Simulation summary

crystal & space group & method & remark & average DOS within approximately ±0.2 eV of the Fermi level [states/eV per atom] \\
\hline
Al2 Co1 Cu2 Ir1 & C2/m & r²SCAN & doubtful: the cells may differ in a second way, such as a distortion that only some of them made, so their differences needn't come from the stated change & 0.467 \\